bare monoclinic HfO2(-111), Co atom (in C12H10Co2O6; bonded to 6 C and Co) of reacted dicobalt hexacarbonyl tert-butylacetylene (rearranged), coverage 0.76 per nm² by HSE06 ΔSCF on r2SCAN+rVV10 geometries (remark: its lab check passed, but had no case like this; its calibration, in a metal, may not carry over; other products may be lower; less sure, as electrons probably drifted into a level that the hole pulls down; less sure for a transition metal in a compound) → binding energy Eb of the cobalt 2p3/2 level with respect to the vacuum level of the surface without adsorbates (calibrated to one measured line) 786.53 eV
Si(100)(2×1) with 0.5 ML OH and 0.5 ML H paired on each dimer, with OH confined to one side of the row, C atom (in C6H19AlN3; bonded to 3 H and N; C-N 1.48 Å; one of 2 alike) of reacted Al(NMe2)3 (turned into C6H19AlN3 (with H from the slab, on O)), adsorption density 0.85 nm⁻² by r2SCAN ΔSCF on r2SCAN+rVV10 geometries (remark: not checked against measurements; the surface is metastable, as it has a lower form; other products may be lower) → Eb(C 1s) − Eb(1s of C bonded to 3 H and N in gaseous Al(NMe2)3) 0.12 eV, initial-state part of the C 1s shift (relative to C bonded to 3 H and N in gaseous Al(NMe2)3) 1.25 eV, final-state (screening) part of the C 1s shift (relative to C bonded to 3 H and N in gaseous Al(NMe2)3) -1.13 eV
the third transition state in the aqueous cleavage of the Si-Ge bond of Si(GeH3)(OH)2-GeH3 (a cluster model of SiGe) by HF, 4 further explicit waters, etchant at 1 mol/L, associative path; at this point: H transfer by B3LYP-D4/C-PCM → d(Si–Ge) for the bond to the leaving group 4.605 angstrom, unsigned wavenumber of the imaginary mode 532 cm-1
CH₂CNCH adsorbed on the Co/Si termination of CoSi₂(110) by optB88-vdW//rev-vdW-DF2 (remark: the same calculation in rev-vdW-DF2 missed its lab check) → formation energy (gas-phase references: CH₄, NH₃, H₂) 3.74 eV
Ge(111) with a single hydrogen atom chemisorbed on each first-layer germanium atom, etch step (*Ge)GeF3 + HCl(g) → *GeH + GeClF3(g) (HCl breaking the last Ge-Ge back bond; once the site has reacted with 2 HF), in-plane cell area of 1.25 nm² by r2SCAN+rVV10 (remark: its k-points omit Γ, so the gap may be too wide) → calculated initial thin-slab band gap including surface states 1.46 eV
cubic rocksalt (B1) Zn₀.₆₇Mg₀.₃₃O doped with scandium on 12.5% of the cation sites, charge-balanced by vacancies on 6.25% of the cation sites, stress-free, Zn₂₃Mg₁₆Sc₆O₄₈ SQS supercell, one configuration by r2SCAN+rVV10 (remark: this method missed its lab check) → energy relative to the wurtzite phase -141.0 meV per formula unit
partially F-terminated AlN(0001) (three F to every four top Al atoms), intact adsorbed MeOH, adsorption density 1.00 nm⁻² by r2SCAN on r2SCAN+rVV10 geometries (remark: the slab has an unscreened polarization field; a bond of the surface opens) → ΔE_vac relative to the adsorbate-free surface -0.18 eV
2H-WS₂ (P63/mmc) substitutionally doped with osmium to 7.7×10²⁰ cm⁻³ (4.17% of the tungsten sites), bulk vdW solid, neutral dopant array, undoped-host lattice parameters from r2SCAN+rVV10, site point group mm2, SOC off by r2SCAN on r2SCAN+rVV10 geometries (remark: not checked against measurements) → undoped-host energy of the conduction valley 0.25 of the way from K toward H, measured from the CBM 0.168 eV, doping-induced change in the energy of the conduction valley at 0.25 of the way along K→H relative to the CBM 0.033 eV
bilayer of GaSe-type Ga2SSe (Se-Ga-Ga-S from the bottom) on ZrS2 in AbC CaaC stacking, registry given bottom first, anions in caps, strained to a shared lattice constant a by LDA (remark: not checked against measurements) → energy relative to AbC AbbA stacking 67.74 meV per unit cell, interlayer distance between facing atomic planes 3.521 angstrom, potential step (top vacuum minus bottom vacuum) 25.7 mV
SiO₂/Si₀.₇₅Ge₀.₂₅(110) strained to Si, O atom (bonded to 2 Si at 1.63 to 1.64 Å with an angle of 125°; 2.5 Å from the defect's centre; 1.1 Å into the amorphous SiO2 from the interface) at interstitial H (charge +1; 1.4 Å into the Si0.75Ge0.25 from the interface) in a stack by HSE06 ΔSCF (remark: atoms' shifts narrowly missed their lab check; one small model of the interface) → O 1s binding energy shift relative to the average inside the defect-free amorphous SiO₂ -0.30 eV
interstitial oxygen in amorphous indium gallium oxide (In:Ga = 1:1), at a site where it rests at charge 0 as a peroxide ion, with O bonded to Ga at 1.89 Å, In at 2.21 Å, and O bonded to In at 2.15 Å, Ga at 2.27 Å, In at 2.37 Å by r2SCAN (remark: a learned potential made the glass; not checked against measurements, and a related check on crystals missed; a single hole may be bound too weakly; one site in one model) → charge-state transition level (-/0) under the CBM 1.22 eV, charge-state transition level (2-/-) under the CBM 0.91 eV, charge-state transition level (-/0) referenced to the VBM 0.30 eV, charge-state transition level (2-/-) referenced to the VBM 0.61 eV
wurtzite AlN with Mg and Zr substituting for 12.5% and 12.5% of all cations, respectively, and confined to every second (0001) plane, unstressed, Al₃₆Mg₆Zr₆N₄₈ simulation cell, polarization switching of 48 f.u. along the lowest unconstrained path identified by r2SCAN+rVV10 → VTS per cation 22.70 Å^3, transition-state c/a ratio 1.575, calculated bandgap energy (at the transition state) 2.50 eV
S vacancy near the interface of an amorphous HfO₂ layer on a MoS₂ monolayer, 1.5 Å into the monolayer MoS2 from interface 2, total charge +1, reaction: H in the S vacancy → the vacancy + H on a nearby anion by r2SCAN+rVV10 + transition-state theory with a kT/h prefactor (remark: one path at one site in one model; not checked against measurements) → log10 kf (kf in s⁻¹, ZPE-corrected) at 125 °C -8.4, log10 kf (kf in s⁻¹, ZPE-corrected) at 400 °C 0.6
C on Si's site near the interface of nitrided SiO2 on 4H-SiC(11-20), 0.9 Å into the 4H-SiC from interface 1 by HSE06 (remark: one site in one model; this method missed its lab check) → Et − Ev (+1/0), 4H-SiC 0.01 eV
amorphous indium zinc oxide with an atomic In:Zn ratio of 2:1, In atom (bonded to 6 O at 2.11 to 2.40 Å), pristine structure from quench run 7 by r2SCAN (remark: such values missed their lab check, which had only other elements; a learned potential made the glass) → C_Q(¹¹⁵In) -141 MHz, quadrupole asymmetry parameter η 0.56
gaseous W(CH3)2Cl3 by ωB97X-D3(BJ) → dipole moment μ 0.61 D
isolated Pt adatom on NH-terminated TiN(111) (1 ML NH on the sites of the next N layer) by transition-state theory on rev-vdW-DF2 (remark: the same calculation in r2SCAN+rVV10 missed its lab check on barriers; the adatom is metastable, as it's lower once it enters or rearranges the surface; it has partly or wholly broken a bond of the surface; an idealized termination; the prefactor is assumed, and may be tenfold off; only a scale, as the barrier is under 3 kT) → hopping rate per path in the easiest direction at 400 °C 1.1e+12 s⁻¹
gas-phase dissociative electron attachment e⁻ + InCl2(hfac) → InCl(hfac) + Cl⁻, hfac: hexafluoroacetylacetonato by r2SCAN-D4//ωB97X-D3(BJ) (remark: not checked against measurements) → thermodynamic threshold energy at 0 K 0.22 eV
beta-Si3N4 (space group P63/m), Al on Si's site next to Si on N's site, charge +1, spin 1/2, on the N site with 3 Si at a mean 1.73 Å, about C1 symmetry, nucleus: Si with 3 N at 1.71 to 1.73 Å and 1 Si at 2.21 Å, 2.21 Å from the atom with the most spin by PBEsol on HSE06 geometries (remark: this charge is never the stable one) → net unpaired spin inside the atomic Voronoi polyhedron 0.032 electrons
Zr₂Al₂O₇ (amorphous), reaction Al-O + H2 → Al-H + H-O of one molecule with one Al-O bond, for cleavage of one typical 2.08 Å bond between the Al under attack (bound to 5 O) and the departing O (bound to 2 Al and 2 Zr, at 91°, 94° and 109° to that bond) by r2SCAN+rVV10 (remark: a learned potential made the glass; other bonds change too) → zero-point energy correction to the reaction energy (relative to the free gas and the empty glass) 0.28 eV
clean InAs(110), reaction SbH3(g) → SbH2* + H* (dissociative adsorption; SbH2 goes to the In atom and H to the As atom) at two bonded surface atoms (bare In and bare As), 1.57 nm² cell by rev-vdW-DF2//r2SCAN+rVV10 (remark: r2SCAN+rVV10 missed its lab check on barriers) → Ea from the adsorbed state 0.93 eV, saddle-point energy relative to the separated reactants 0.46 eV, reverse activation energy 0.93 eV
HfSi2 (space group Cmcm), free-standing 1.82 nm thick (001) film, 10 atomic layers by r2SCAN (remark: this method missed its lab check on elements' work functions) → work function 4.37 eV
acid-assisted hydrolytic rupture of the Si–Br bond in Si(SiH₃)₃–Br (a cluster mimicking halogen-etched silicon) by the H₃O⁺ ion in aqueous media, A-type (associative) path, +1 explicit H2O, 1 M etchant by LC-ωPBE-D3(BJ)/SMD//B3LYP-D4 (remark: this method missed its lab check; no saddle was found, so a constrained structure stands in for it; with so few waters the separated reactants lie too high, so the etchant seems too reactive) → Gibbs energy of activation Δ‡G for TS1 measured from the isolated reactants (formation of the Si-O bond, 25 °C) 85.9 kJ mol⁻¹, Gibbs free energy of TS2 (Si–Br bond cleavage) relative to the separated reactants at 25 °C 122.0 kJ mol⁻¹
amorphous mixed oxide of indium, gallium and zinc in the atomic proportions 1:1:2, O atom (of those within 4 Å) whose 1s level changes most at an O vacancy (charge +2) by LAK ΔSCF on r2SCAN geometries (remark: not checked against measurements; a learned potential made the glass; some sites aren't minima in HSE06; most sites include a lasting rearrangement of the glass) → 1σ spread of the O 1s core-level binding-energy shift over 35 sites 0.48 eV